Computed values

r2SCAN run on RhIn5 [No. 51], neutral v_In (site 1 of 4), 24-atom cell, Rh-rich finished: ΔE_f = 0.78 eV